First-principles data

Q: What does DFT (r2SCAN) give for KPrP4O12 (P21)?
A: The m_e* is 0.61 m_0.

Task: estimate the DFT (r2SCAN) result for DyAsS (Pnma).
Answer: mean atomic volume 20.7 Å^3/atom

Q: What does DFT (r2SCAN) give for Fe4Co5 (I4/mmm)?
A: The 400–700 nm absorption cross section per volume of a sphere in water in the small-particle limit is 15 μm²/μm³ and the 700–1350 nm absorption cross section per volume of a sphere in water in the small-particle limit is 6.0 μm²/μm³.

Q: What does DFT (r2SCAN) give for ordered ZnGa1.5Al3.5 (P2/m)?
A: The Al 3p PDOS per atom integrated over occupied states is 2.1 and the mean energy of the filled aluminum 3p states measured from the Fermi level is -4.44 eV.

Q: What does DFT (r2SCAN) give for Y2CoIr4P3 (P-4m2)?
A: The mean atoms-in-molecules (AIM) charge on Y is 1.81 e, the mean atoms-in-molecules (AIM) charge on Co is 0.26 e, the mean atoms-in-molecules (AIM) charge on Ir is -0.79 e and the mean atoms-in-molecules (AIM) charge on P is -0.24 e.

Q: What does r2SCAN+rVV10 give for BaHgSnS4 (Ama2)?
A: The conduction-band effective mass along c is 0.23 m_0, the electron m* (∥ a) is 0.45 m_0 and the b-axis electron effective mass is 0.52 m_0.

Q: What does DFT (r2SCAN) give for AgZn4Ga (C2/c)?
A: The ε″ (interband, 0.5 eV) is 121, the ε″ (interband, 0.75 eV) is 88, the ε″ (interband, 1 eV) is 60, the ε″ (interband, 1.25 eV) is 53, the ε″ (interband, 1.5 eV) is 54 and the ε″ (interband, 2 eV) is 32.

Q: What does DFT (r2SCAN) give for Hf4MnPd (P4/mmm)?
A: The net magnetization is 0.62 μ_B/atom.

Task: estimate the DFT (r2SCAN) result for Ti2NbMn (P4/mmm).
Answer: mean Bader atomic volume of titanium 11.0 Å3, mean Bader atomic volume of niobium 22.0 Å3 and mean Bader atomic volume of manganese 17.4 Å3

Task: estimate the r2SCAN+rVV10 shifted to the HSE06 gap result for Ba3AlP3 (P21/c).
Answer: refractive index in the long-wavelength limit 2.76, clamped-ion dielectric permittivity ε(∞) 7.61, refractive index at 589 nm 3.57, optical birefringence (λ → ∞) 0.092, birefringence Δn at 589 nm 0.577 and direct absorption onset at α = 1 μm⁻¹ 2.02 eV

Task: estimate the r2SCAN+U+rVV10 result for NaPbVCl6 (P312).
Answer: m_e* 19.00 m_0

Task: estimate the DFT (r2SCAN) result for Au7Ga3Sn (C2/m).
Answer: nearest-neighbour Au–Ga distance 2.52 angstrom and nearest-neighbour Au–Sn distance 2.76 angstrom